According to ωB97M-V//ωB97X-D3(BJ), the gas-phase dipolar dissociation e⁻ + Mo(CO)6 → Mo(CO)5⁻ + CO⁺ + e⁻ (remark: not checked against measurements) has a thermochemical threshold energy at 0 K of 14.01 eV. At the ωB97M-V//ωB97X-D3(BJ) level, the gas-phase dissociation Y(OMe)2⁺ → Y(OMe) + OCH3⁺ (rearranged) (remark: not checked against measurements) shows a dissociation energy at 0 K of 6.04 eV. According to PBE0-D3(BJ)//ωB97X-D3(BJ), gaseous As(NMe2)2 (name: bis(dimethylamido)arsenic) (remark: not checked against measurements) has a vertical ionization energy of 6.40 eV, an adiabatic ionization energy of 5.85 eV, a vertical electron affinity of 0.28 eV, an adiabatic electron affinity of 0.78 eV and an anion vertical detachment energy of 1.12 eV. At the PBEsol level, wurtzite ZnO doped with In (12.5% of cation sites), charge-compensated by cation vacancies (6.25% of cation sites) (single-domain, fully relaxed Zn39In6O48 supercell, one special quasi-random structure) (remark: not checked against measurements; the gap is narrow, which makes responses unsure) shows an elastic constant C11 of 162 GPa, an elastic constant C12 of 99 GPa, an elastic constant C13 of 83 GPa, an elastic constant C33 of 150 GPa and an elastic constant C44 of 33 GPa.